DFT results

α-cristobalite SiO2(101) surface with 4.9 single silanol groups per nm², band of the C-H stretch of CH bonded to two C and O (one mode per cell) at the reacting site after the step O-SiMe3* + AlMe2(OiPr) → O-AlMe(OiPr)* + SiMe4 (earlier: SiMe3(NMe2) binds at O-H and loses NMe2 as HNMe2), slab model with a cell area of 1.6 nm² / DFT-PBEsol (remark: the product may have lower forms) / average interatomic distance in the bonds that stretch 1.112 Å